DFT results

Within r2SCAN, a dilute Zr solute in CrB-type WB is found to have a Zr solution energy E_sol of -1.38 eV, a solution enthalpy ΔH_sol of Zr at the solid solubility limit of 0.77 eV and a volume change per Zr solute atom of 4.3 Å3. Within r2SCAN, a dilute Zr solute in HfTiC (C2/m) is found to have a Zr solution energy E_sol of -0.01 eV, a solution enthalpy ΔH_sol of Zr at the solid solubility limit of 0.01 eV and a volume change per Zr solute atom of 4.2 Å3. A dilute Zr solute in hafnium nitride Hf4N3 (R3m) was studied in r2SCAN, where its Zr solution energy E_sol equals -0.53 eV, its solution enthalpy ΔH_sol of Zr at the solid solubility limit equals 0.05 eV and its volume change per Zr solute atom equals 1.1 Å3. A dilute Zr solute in Ta-W compound Ta3W (Immm) was studied in r2SCAN, where its Zr solution energy E_sol equals 0.59 eV, its solution enthalpy ΔH_sol of Zr at the solid solubility limit equals 0.59 eV, its volume change per Zr solute atom equals 3.8 Å3 and its Zr–vacancy binding energy equals 0.33 eV. A dilute Zr solute in MgSi (P21/m) was studied in r2SCAN, where its Zr solution energy E_sol equals -1.42 eV, its solution enthalpy ΔH_sol of Zr at the solid solubility limit equals 0.55 eV and its volume change per Zr solute atom equals -4.3 Å3. A dilute Zr solute in V-Fe compound V6Fe7 (R-3m) was studied in r2SCAN, where its Zr solution energy E_sol equals -0.47 eV, its solution enthalpy ΔH_sol of Zr at the solid solubility limit equals -0.19 eV and its volume change per Zr solute atom equals 8.5 Å3.